First-principles data

AlInO₃ (space group R3c) was studied in r²SCAN, where its theoretical density equals 6.193 g/cc, its mean nearest-neighbor separation equals 1.930 Å, its lattice constant a equals 5.145 Å and its average distance from the In site to its 6 nearest neighbors equals 2.195 Å.
Li2GeMoS6 (space group R-3) was studied in r²SCAN, where its theoretical density equals 3.496 g/cc, its mean nearest-neighbor separation equals 2.393 Å, its lattice constant a equals 6.154 Å, its c equals 16.29 Å and its average distance from the S site to its 3 nearest neighbors equals 2.404 Å.
Sn₄Cu₂AuAg (space group P3m1) was studied in PBE, where its theoretical density equals 8.725 g/cc, its mean nearest-neighbor separation equals 2.688 Å, its lattice constant a equals 4.303 Å, its c equals 10.76 Å and its average distance from the Ag site to its 8 nearest neighbors equals 2.878 Å.
Within PBEsol, AgCo₃ (space group P6̄m2) is found to have a theoretical density of 9.737 g/cc, a mean nearest-neighbor separation of 2.456 Å, a lattice constant a of 2.585 Å, a c of 8.387 Å and an average distance from the Ag site to its 12 nearest neighbors of 2.663 Å.
Within PBEsol, Bi₅Ga (space group P6̄2m) is found to have a theoretical density of 10.77 g/cc, a mean nearest-neighbor separation of 3.316 Å, a lattice constant a of 5.984 Å, a c of 5.545 Å and an average distance from the Ga site to its 12 nearest neighbors of 3.396 Å.
Within PBE, CoFe₅Te₆ (space group P3̄m1) is found to have a theoretical density of 8.288 g/cc, a mean nearest-neighbor separation of 2.603 Å, a lattice constant a of 4.093 Å and an average distance from the Te site to its 6 nearest neighbors of 2.683 Å.
Within PBEsol, MgCd2O3 (space group Cmc21) is found to have a theoretical density of 5.628 g/cc, a mean nearest-neighbor separation of 2.044 Å, a lattice constant a of 10.54 Å, a b-axis length of 6.077 Å, a c of 5.476 Å and an average distance from the Cd site to its 4 nearest neighbors of 2.204 Å.
Sn₂Ge₅Pb (space group R3m) was studied in r²SCAN, where its theoretical density equals 5.979 g/cc, its mean nearest-neighbor separation equals 2.590 Å, its lattice constant a equals 4.258 Å, its c equals 42.87 Å and its average distance from the Pb site to its 4 nearest neighbors equals 2.791 Å.
Within PBEsol, Y₂GaBN₄ (space group Pm) is found to have a theoretical density of 5.570 g/cc, a mean nearest-neighbor separation of 1.817 Å, a lattice constant a of 4.882 Å, a b-axis length of 3.283 Å, a c of 5.853 Å and a conventional-cell β of 92.41 degrees.
ScCuNa₂F₆ (space group Fm3̄m) was studied in PBEsol, where its theoretical density equals 3.163 g/cc, its mean nearest-neighbor separation equals 2.196 Å, its lattice constant a equals 8.261 Å and its average distance from the Cu site to its 6 nearest neighbors equals 2.133 Å.
Cu₂SbBi (space group P6̄m2) was studied in PBE, where its theoretical density equals 9.092 g/cc, its mean nearest-neighbor separation equals 2.659 Å, its lattice constant a equals 4.320 Å, its c equals 5.173 Å and its average distance from the Cu site to its 8 nearest neighbors equals 2.754 Å.
AlGa₃N₄ (space group P4̄3m) (+0.8% biaxial strain parallel to (001)) was studied in PBEsol, where its theoretical density equals 5.407 g/cc, its mean nearest-neighbor separation equals 1.919 Å, its minimum first-shell coordination distance d_min of N equals 1.900 Å, its largest N–ligand distance in the first coordination shell equals 1.952 Å and its out-of-plane strain normal to (001) equals -0.883 %.
Within PBE, Ba3Ti2ZrO9 (space group Amm2) is found to have a theoretical density of 5.939 g/cc, a mean nearest-neighbor separation of 2.134 Å, a lattice constant a of 4.095 Å, a b-axis length of 17.42 Å, a c of 5.826 Å and an average distance from the Zr site to its 6 nearest neighbors of 2.105 Å.
Within PBEsol, Al₂YLaS₆ (space group R32) is found to have a theoretical density of 4.044 g/cc, a mean nearest-neighbor separation of 2.449 Å, a lattice constant a of 6.674 Å, a c of 15.14 Å and an average distance from the S site to its 2 nearest neighbors of 2.382 Å.
Within LDA, HfVSi₂ (space group Pmmm) is found to have a theoretical density of 8.200 g/cc, a mean nearest-neighbor separation of 2.613 Å, a lattice constant a of 3.543 Å, a b-axis length of 3.842 Å, a c of 4.249 Å and an average distance from the Hf site to its 12 nearest neighbors of 2.748 Å.
InLiCs₂Cl₆ (space group Fm3̄m) was studied in PBE, where its theoretical density equals 3.459 g/cc, its mean nearest-neighbor separation equals 2.804 Å, its lattice constant a equals 10.48 Å and its average distance from the In site to its 6 nearest neighbors equals 2.564 Å.
Within r2SCAN+D3(BJ), Bi₂Mg₃S₂Cl₈ (space group C2/m) is found to have a theoretical density of 3.828 g/cc, a mean nearest-neighbor separation of 2.577 Å, a lattice constant a of 12.51 Å, a b-axis length of 7.521 Å, a c of 8.807 Å and a conventional-cell β of 118.6 degrees.
TaCu₃As₂I₂ (space group Cc) was studied in PBEsol, where its theoretical density equals 6.762 g/cc, its mean nearest-neighbor separation equals 2.433 Å, its lattice constant a equals 13.96 Å, its b-axis length equals 8.213 Å, its c equals 8.103 Å and its conventional-cell β equals 124.9 degrees.
Within PBE+D3(BJ), MgHgBr4 (space group P-4m2) is found to have a theoretical density of 4.677 g/cc, a mean nearest-neighbor separation of 2.592 Å and an average distance from the Br site to its 2 nearest neighbors of 2.592 Å.
Ni₃PtSiGe₃ (space group Pm) was studied in r²SCAN, where its theoretical density equals 9.305 g/cc, its mean nearest-neighbor separation equals 2.354 Å, its lattice constant a equals 5.368 Å, its b-axis length equals 3.481 Å, its c equals 5.894 Å and its conventional-cell β equals 90.11 degrees.
BiPO₂Se₂ (space group Cmmm) was studied in PBE, where its theoretical density equals 6.065 g/cc, its mean nearest-neighbor separation equals 2.119 Å, its lattice constant a equals 7.184 Å, its b-axis length equals 11.76 Å, its c equals 2.787 Å and its average distance from the P site to its 4 nearest neighbors equals 1.817 Å.
Within PBEsol, PdCo₅Ge₂Si (space group Amm2) is found to have a theoretical density of 8.834 g/cc, a mean nearest-neighbor separation of 2.293 Å, a lattice constant a of 3.491 Å, a b-axis length of 10.48 Å, a c of 5.902 Å and an average distance from the Co site to its first coordination shell of 2.500 Å.
Within PBE+D3(BJ), InSb₃Se₃Te₃ (space group R3m) is found to have a theoretical density of 6.402 g/cc, a mean nearest-neighbor separation of 2.910 Å, a lattice constant a of 4.161 Å, a c of 57.09 Å and an average distance from the In site to its 6 nearest neighbors of 2.988 Å.
Within PBE, Nb₂Pd₃S₈ (space group Pbam) is found to have a theoretical density of 4.515 g/cc, a mean nearest-neighbor separation of 2.372 Å, a lattice constant a of 10.79 Å, a b-axis length of 14.91 Å, a c of 3.482 Å and an average distance from the S site to its first coordination shell of 2.436 Å.